Calculated properties

Formula & Space group & System & Functional & Remark & Result \\
\hline
a free-standing (101) film of 6 cation layers cut from tetragonal (P42/nmc) HfO2 & - & indexed on a 3.6 × 3.6 × 5.2 Å cell, with 2 H2O taken up on each face, doped with 2 N for O and 1 O vacancy per 45 Å² cell, dopants in the outermost cation layer at the face with the lower vacuum level before doping & r2SCAN+rVV10 & not checked against measurements; the doped film is only metastable; sensitive to the arrangement of H; the k-mesh can miss a band edge & IP (face with the higher vacuum level prior to doping) 5.63 eV; ionisation energy at the face with the lower vacuum level before doping 5.21 eV; χ at the face whose vacuum level was higher before doping 2.11 eV; electron affinity at the face with the lower pre-doping vacuum level 1.68 eV; calculated band gap E$_g$ (counting any surface states) 3.5 eV \\
aqueous [WOCl(OH)4]²⁻ & - & octahedral, doublet & B3LYP-D4/C-PCM with no outer waters & - & length of the W–Cl bond 2.575 Å; W–oxo bond length 1.758 Å; shortest distance from W to a coordinated hydroxide oxygen 1.982 Å; longest W–O(hydroxo) distance 2.078 Å \\
Ti & #194 & palladium interstitial (Pd$_{i}$) & PBEsol on r2SCAN geometries & not checked against measurements & heat of solution of Pd from bulk palladium 1.15 eV \\
a-GaZnO (Ga:Zn = 1:1) & - & O atom (neighbours Ga at 1.84 Å (which has 4 O), Zn at 1.93 Å (4 O), Zn at 2.12 Å (4 O), Zn at 2.20 Å (4 O)), sample 8, generated by quenching, no defect introduced, smeared by 1 eV, energy axis anchored to the peak position measured for ZnO & r2SCAN with a full core hole & not checked against measurements; a learned potential made the glass & O K-edge XANES peak height (absolute cross section, peak 1 of 2) 1.39 Mb; O K-edge XAS peak cross-section (peak 2 of 2) 0.43 Mb \\
gas-phase ion-pair formation e⁻ + Htriaz → CH3CHNNNHCH(CH3)2⁺ + CH3⁻ + e⁻ & - & parent molecule: 1,3-diisopropyltriazene & CCSD(T)//ωB97X-D3(BJ) & not checked against measurements & thermochemical threshold at 0 K 9.16 eV \\
interstitial hydrogen near the Si$_2$N$_2$O/Si(001) heterointerface & - & 8.4 Å on the Si side of interface 1, coordinated by 2 Si at charge +1 and by 1 Si at charge -1 & HISS & one site in one model; the same calculation in HSE06 missed its lab check & effective correlation energy U for defect charge q = 0 -0.24 eV \\
Si diffusion along the Σ11 (113)[1$\bar{1}$0] symmetric tilt grain boundary in fcc Rh & - & - & RPBE & the same calculation in r2SCAN missed its lab check & migration energy of the Si–vacancy pair on Rh sites along [1$\bar{1}$0] 1.11 eV; migration energy of the Si–vacancy pair on Rh sites along [33$\bar{2}$] 1.22 eV; E$_m$ of the Si interstitial/interstitialcy along [1$\bar{1}$0] 2.25 eV; E$_m$ of the Si interstitial/interstitialcy along [33$\bar{2}$] 2.34 eV \\
diffusion of the pair of substitutional Ti and a vacancy on Ni sites along the Σ9 (221)[1-10] symmetric tilt grain boundary in CsCl-type NiAl & - & - & PBEsol & not checked against measurements & segregation energy relative to the same defect in bulk NiAl (negative = favourable) -1.23 eV \\
amorphous oxide with a metal composition of In:Ga:Zn = 2:1:1 & - & O atom (bonded to 1 In, 1 Ga and 1 Zn; to 1 In, 1 Ga and 2 Zn without the defect; 2.63 Å from the defect) at an O vacancy (charge +2; the missing O was bonded to 3 In and 1 Zn; nearest metals In at 2.2 Å, In at 2.4 Å, In at 2.4 Å, Zn at 2.9 Å and Ga at 3.5 Å) & r²SCAN & such values missed their lab check; a learned potential made the glass; includes a lasting rearrangement of the glass & ¹⁷O QCC (C_Q) 5.21 MHz; EFG asymmetry parameter η 0.06 \\
lone Al adatom on stepped Pd(111) at the B step (triangular microfacet) & - & - & PBEsol & the adatom is metastable, as it's lower once it enters or rearranges the surface; the program warned about an electronic state & E$_{step}$ − E$_{terrace}$ (adatom at the lower step edge) -1.007 eV \\
reaction Cu(P(CH3)3)(acac)* → Cu(P(CH3)3)* + acac* on Al-terminated θ-CuAl2(001) precovered with 15.9 Al per nm² & - & 1.83 nm² cell, acac: acetylacetonate & harmonic transition-state theory on optB88-vdW//rev-vdW-DF2 & the same calculation in rev-vdW-DF2 missed its lab check on clean surfaces' barriers; an adsorbed state may be short-lived; the saddle has no imaginary mode on a rigid slab; may be too fast, as any rise to the separated fragments isn't counted & log10 k$_f$(200 °C) in s⁻¹ 13.0; log10 k$_f$(300 °C) in s⁻¹ 13.1; log10 k$_f$(400 °C) in s⁻¹ 13.1 \\
bare tetragonal SrTiO3(001), SrO-ended & - & ordered monolayer of the amine C6H7N (R-NH2 → RNH2*, R = phenyl), 4.95 molecules/nm², 3 per cell & optB88-vdW on rev-vdW-DF2 geometries & this kind of calculation missed its lab check; such changes were mostly too negative; protons moved, so the layer isn't quite the equation's product & work function shift ΔΦ on coating (vacuum-level step, excluding band bending) 1.61 eV \\
bare rutile GeO2(110) & - & ordered monolayer of the amine C12H27N (R-NH2 → RNH2*, R = dodecyl) & BEEF-vdW on rev-vdW-DF2 geometries & this kind of calculation missed its lab check; sensitive to the slab's thickness; at one density or more, not every molecule is bonded to the surface & grafting density giving the lowest per-molecule energy (of 2.8, 3.74 and 4.2) 2.80 molecules/nm² \\
complex of one oxygen vacancy and 2 hydrogen atoms near the a-HfO$_2$/a-SiO$_2$ interface & - & 2.0 Å deep in a-HfO$_2$, measured from interface 1 & HSE06 & one site in one model; the passivant doesn't stay bonded at the defect; the defect moves or rebonds away from this site; this method missed its lab check & isotropic Hf-177 hyperfine coupling constant of the atom with the largest spin density, charge state +3 48.2 MHz \\
clean Al(111) surface after addition of 3.6 Cl/nm² & - & recoil ejection of AlCl from the surface, kick along the outward normal to the group fragment of 1 Al and 1 Cl as a whole with ligands that it shared with its neighbours, which has 8 Al-Al and 1 Cl-Al bonds to the surface and whose Al lies 3.55 Å below the highest atom, 0.83 nm² cell at 0 K & PBEsol on r2SCAN geometries & the same calculation in r2SCAN missed its lab check on differences between elements' cohesive energies & frozen-atom removal energy (to take neutral fragment of 1 Al and 1 Cl far away with every atom frozen) 3.70 eV \\
zinc blende BP & - & nitrogen interstitial (N$_{i}$), q = -1 & HSE06 & from a small supercell, whose images affect the defect strongly & distance between N and its nearest B neighbour 1.40 Å; distance between N and its nearest P neighbour 1.55 Å; interatomic distance r_N–P (2nd nearest P) 2.19 Å; interatomic distance r_N–B (2nd nearest B) 2.39 Å \\
Ga3AlP4 & P-43m & I on P's site, an ordered alloy, with the pure elements as reservoirs & HSE06 & not checked against measurements & defect formation energy at mid-gap 2.31 eV; most stable charge state with the Fermi level at midgap 2 e; E$_{form}$ at the VBM (q = +2) 0.02 eV; E$_{form}$ at the VBM (q = +1) 1.77 eV; E$_{form}$ at the VBM (q = 0) 3.60 eV \\
Mo((CH$_3$)$_3$CN)2(N(CH$_3$)$_2$)2* → Mo((CH$_3$)$_3$CN)2(N(CH$_3$)$_2$)* + N(CH$_3$)$_2$* on Mo(110) at an Si precoverage of 11.4 nm⁻² & - & simulation cell of 1.75 nm² in the surface plane & RPBE//rev-vdW-DF2 & the surface itself rearranges; the reactant is unbound in this method, so this means little & activation energy from the adsorbed reactant 0.59 eV \\
formation of cyclo[CCH(O)CH$_2$CH$_2$CHCHCH$_2$CH$_2$]* and H* from cyclo[CH(O)CH$_2$CH$_2$CHCHCH$_2$CH$_2$CH]* on the Ir(100) facet & - & - & optB88-vdW//rev-vdW-DF2 & the same calculation in rev-vdW-DF2 missed its lab check; no saddle was found on the path & E$_{max}$(proposed path) − E(adsorbed reactant) 0.06 eV \\
Pca2₁ HfO$_2$ with 6.25% Pr on cation sites, compensated by vacancies on 1.56% of O sites & - & stress-free boundary conditions, one quasirandom Hf$_{30}$Pr$_2$O$_{63}$ simulation cell, whole-cell polarization switching that swaps polar and spacer layers & r2SCAN+rVV10 & not checked against measurements; another path to the same state is lower & energy barrier for polarization reversal 86.4 meV per formula unit \\
rutile SnO$_2$ & #136 & niobium-zinc pair (Nb$_{Sn}$–Zn$_{Sn}$), charge +1, spin 1, about C1 symmetry, nucleus: Zn with 4 O at 1.93 to 2.22 Å, part of the defect, 2.32 Å from the atom with the most spin & r2SCAN on HSE06 geometries & the isotropic part lacks core polarization & isotropic hyperfine coupling constant of ⁶⁷Zn -8.82 MHz; axial hyperfine parameter b(⁶⁷Zn) (where A∥ = a + 2b) 0.78 MHz \\
atomic Cl adsorbed on PtSi(011) (indexed with b < a < c, Si termination) pre-dosed to 5.1 Cl per nm² & - & simulation cell of 1.58 nm² in the surface plane & rev-vdW-DF2 & the surface itself rearranges; the layer rearranges into a higher form than its reference, and a lower one may exist & shortest Cl-Si distance (adsorbate Cl, surface Si) 2.06 Å \\
Al-vacancy defect near the interface of pseudomorphically strained Al$_{0.25}$Ga$_{0.75}$N on GaN(0001) & - & 4.2 Å into the Al0.25Ga0.75N from interface 1, the Ga face, (0001), of GaN against Al0.25Ga0.75N, at a site bonded to 4 N, Fermi level at the VBM of GaN, against fcc Al & HISS & one site in one model; a hybrid's energy for a metal is a doubtful reference; not checked against measurements & formation energy (q = 0) 10.08 eV; formation energy (q = -1) 11.80 eV; formation energy (q = -2) 14.05 eV; formation energy (q = -3) 16.65 eV \\
formation of [Cr(C$_2$H$_8$NO)(OH)(H$_2$O)$_4$]³⁺ from [Cr(H$_2$O)$_6$]³⁺ and C$_2$H$_7$NO in water with loss of H$_2$O & - & ligand, in any protonation state: ethanolamine & r2SCAN-D4/SMD//B3LYP-D4 with 12 explicit outer waters & the same calculation in ωB97M-V/SMD missed its lab check; the method's mean absolute error on like measurements is 2.9 log units & log10 of the association constant at 25 °C 2.9 \\